Calculated properties

Crystal	System	Method	Remark	Core-level I 3d5/2 binding-energy shift (relative to I bonded to Ti in gaseous titanium tetraiodide, after adding the adsorbate-free surface's work function) [eV]
bare NiAl(110)	I atom (in I3Ti; bonded to Ti, and to Ni of the surface) of reacted TiI4 (split into I3Ti (on Ni) and I (on Al and Ni)), coverage 1.08 per nm²	PBEsol ΔSCF on r²SCAN+rVV10 geometries	not checked against measurements; other products may be lower	-1.54